Simulation summary

Within transition-state theory on r2SCAN+rVV10, the reaction O-H* + HfCp2Cl2 → O-Hf(C5H5)Cl2* + CpH (HfCp2Cl2 = dichlorobis(cyclopentadienyl)hafnium) on β-Si3N4(0001) surface terminated with 6.0 OH nm⁻² and 6.0 NH nm⁻² (cell footprint 1.50 nm², gas pressure set to 10 Pa) (remark: this method missed its lab check on sticking probabilities; the slab has a lower form; with estimated vibrations) is found to have a log10 of the net turnover frequency in s⁻¹ at 150 °C, neglecting competing reactions of -11.5, a log10 of the net turnover frequency in s⁻¹ at 250 °C, neglecting competing reactions of -9.5, a log10 of the net turnover frequency in s⁻¹ at 350 °C, neglecting competing reactions of -8.2 and a log10 of the net turnover frequency in s⁻¹ at 450 °C, neglecting competing reactions of -7.1.
Within transition-state theory on optB88-vdW//r2SCAN+rVV10, the reaction O-H* + MoCl5 → O-MoCl4* + HCl at a full inhibitor layer of (tert-butyl)(dimethylamino)dimethylsilane (bound by SiMe2(tBu)(NMe2) + H* → SiC6H15* + C2H7N; 2.1 per nm²) on amorphous SiO2 with 4.1 OH per nm² (1.45 nm² cell, gas at 10 Pa) (remark: not checked against measurements; one patch of a glass that a learned potential made; the slab has a lower form; with estimated vibrations) is found to have a log10 of the net turnover frequency in s⁻¹ at 250 °C, neglecting competing reactions of -6.9, a log10 of the net turnover frequency in s⁻¹ at 400 °C, neglecting competing reactions of -5.7 and a log10 of the net turnover frequency in s⁻¹ at 550 °C, neglecting competing reactions of -4.8.
Within transition-state theory on optB88-vdW//r2SCAN+rVV10, the reaction Hf(NMe2)4 → C8H23HfN4* + H* (by C-H scission; Hf(NMe2)4 = tetrakis(dimethylamido)hafnium) on Ru (0001), bare (cell footprint 1.01 nm², gas pressure set to 10 Pa) (remark: r2SCAN+rVV10 missed its lab check on sticking probabilities; crowded by its periodic images) is found to have a log10 of the net turnover frequency in s⁻¹ at 150 °C, neglecting competing reactions of 4.1, a log10 of the net turnover frequency in s⁻¹ at 250 °C, neglecting competing reactions of 4.1, a log10 of the net turnover frequency in s⁻¹ at 350 °C, neglecting competing reactions of 4.0 and a log10 of the net turnover frequency in s⁻¹ at 450 °C, neglecting competing reactions of 4.0.